First-principles data

LaAu₂Ge₂ [I4/mmm, tetragonal]; HSE06; enthalpy of formation: -0.66 eV/atom
GaAl₃BP₅ [R3m, rhombohedral]; LDA (remark: doubtful: it includes the strain energy of another functional's geometry); enthalpy of formation: -0.40 eV/atom
FeNiP [P4/nmm, tetragonal]; PBEsol; enthalpy of formation: -0.53 eV/atom
LaCu2Al [R-3m]; vdW-DF2; enthalpy of formation: -0.39 eV/atom
PtCoZnGa [F4̄3m, cubic]; HSE06 (remark: not the ground state); enthalpy of formation: -0.57 eV/atom
LaYNi₈Ge₂ [Immm, orthorhombic]; LDA (remark: doubtful: it includes the strain energy of another functional's geometry); enthalpy of formation: -0.46 eV/atom
Li₂Ba₂ZrSe₅ [C2/m, monoclinic]; BEEF-vdW; enthalpy of formation: -1.66 eV/atom
CuInGe₂O₆ [R3, rhombohedral]; r2SCAN; enthalpy of formation: -1.43 eV/atom
MgPb3S2Se2 [R-3m]; r2SCAN+SOC (remark: doubtful: it includes the strain energy of another functional's geometry); enthalpy of formation: -0.77 eV/atom
AuAl₄Si [P4/mmm, tetragonal]; r2SCAN+rVV10; enthalpy of formation: -0.17 eV/atom
RbNiBiF₆ [P3, trigonal]; HSE06; enthalpy of formation: -2.54 eV/atom
NaAlVO₄ [I4̄, tetragonal]; LDA (remark: doubtful: it includes the strain energy of another functional's geometry); enthalpy of formation: -2.66 eV/atom
La₂YFe₃Si₆ [C2/m, monoclinic]; r2SCAN+rVV10; enthalpy of formation: -0.52 eV/atom
ScRuNiIn [F4̄3m, cubic]; PBEsol; enthalpy of formation: -0.38 eV/atom
LaRuIrB2 [I-4m2]; r2SCAN; enthalpy of formation: -0.69 eV/atom
NbPt₂S₂Se₄ [P3m1, trigonal]; HSE06 (remark: doubtful: it includes the strain energy of another functional's geometry); enthalpy of formation: -0.62 eV/atom